Formula	Space group	System	Theory	Surface energy [J/m²]
Cu6Ge	R-3m	(21-37) surface	r²SCAN	1.35
TiTaMo4	Cmmm	(131) surface	r²SCAN	2.85